Task: estimate the rev-vdW-DF2 result for the reaction Cu(P(CH3)3)(Cp)* → Cu(cyclo[CCHCHCHCH])(P(CH3)3)* + H* on Al-terminated θ-CuAl2(001) precovered with 6.0 C2H5 per nm² (1.83 nm² cell) (remark: this method missed its lab check on clean surfaces' barriers; the surface itself rearranges; it may split as it lands; the barrier may be too high, as the path starts above the reactants' lowest state; the layer rearranges into a higher form than its reference, and a lower one may exist; the search may have missed a lower arrangement of the layer).
Answer: reaction barrier measured from the adsorbed reactant 2.99 eV

Q: What does r2SCAN+rVV10//rev-vdW-DF2 give for the reaction Si3H8* → SiH3SiH2* + SiH3* on Co/Si-terminated CoSi(100) precovered with 1.3 iPr-amd per nm² (1.56 nm² cell, iPr-amd: N,N'-diisopropylacetamidinate) (remark: the same calculation in rev-vdW-DF2 missed its lab check on clean surfaces' barriers; an adsorbate has partly split; an adsorbed state may be short-lived; it may split as it lands; the slab's lower magnetic state isn't used)?
A: The reaction barrier measured from the adsorbed reactant is 0.47 eV.